According to HSE06 hybrid DFT, Al₄AsP₃ [#31] has a calculated minimum direct band gap of 2.58 eV and a bandgap calculated with spin–orbit coupling (SOC) of 2.48 eV.
According to HSE06 hybrid DFT, Zn₃Ca₃Sb₄ [#220] has a calculated minimum direct band gap of 1.10 eV and a bandgap calculated with spin–orbit coupling (SOC) of 0.79 eV.
According to r²SCAN+rVV10, CaY2HfSe6 [C2/m] has a calculated minimum direct band gap of 2.36 eV.
According to HSE06 hybrid DFT, AlCdSbSe [#160] has a calculated minimum direct band gap of 1.27 eV.